First-principles data

| compound | symmetry | method | remark | result |
|---|---|---|---|---|
| SrLa2Hg3 | P4/mmm | r2SCAN meta-GGA | - | average volume per atom 30 Å³/atom |
| Pb2SeS | C2/m, No. 12 | DFT (PBEsol) | - | lowest zone-center optical phonon frequency (negative if imaginary) 39.94 cm^-1 |
| AgAuNi10 | C2/m, No. 12 | DFT-LDA | doubtful: it includes the strain energy of another functional's geometry | formation enthalpy 0.1 eV/atom |
| Ca2Au3Si | R-3m | MACE-MPA-0 (machine-learned potential) | - | single-crystal elastic constant C44 20.60 GPa; Voigt-Reuss-Hill Poisson ratio ν_VRH 0.352; polycrystalline longitudinal sound velocity 3.338 km s⁻¹; polycrystalline transverse sound velocity 1.595 km s⁻¹; elastic-constant Debye temperature TD 195.0 K |